R3m-phase InGaZnO4 doped on the Ga site at Re/(Re + Ga) = 11.1 at.% (1.4×10²¹ Re atoms/cm³) (crystal with Ga and Zn in separate layers, periodic array of neutral dopants, at the undoped r2SCAN lattice, site symmetry m, no spin-orbit coupling) was studied in HSE06 on r²SCAN geometries (remark: not checked against measurements; another form is close in energy, and other methods may prefer it), where its computed mean energy of the second-lowest majority-spin Re d gap level relative to the VBM equals 1.79 eV, its computed bottom of the second-lowest majority-spin Re d level in the gap (above the valence band edge) equals 1.70 eV, its computed top of the second-lowest majority-spin Re d level in the gap (above the valence band edge) equals 1.87 eV, its occupation of the second-lowest majority-spin Re d level in the band gap equals 100 % and its share on Re of the second-lowest majority-spin Re d level in the gap equals 65 %.